CoTh2C in Cmcm by r²SCAN → Vzz(Co) -3.67 ×10²¹ V/m², η of the EFG at Co 0.83, absolute value of the nuclear quadrupole coupling constant of cobalt 37.3 MHz, maximum cobalt nuclear quadrupole resonance (NQR) frequency 7.41 MHz, Vzz(C) 0.33 ×10²¹ V/m², η of the EFG at C 0.28
Nb2BaF12 in P1 by r²SCAN → ratio of bulk modulus to shear modulus 2.54, longitudinal wave speed cL 2.82 km s⁻¹, transverse speed of sound 1.43 km s⁻¹, average sound speed v_avg 1.60 km s⁻¹, ΘD 188 K, minimum phonon thermal conductivity 0.49 W/(m·K)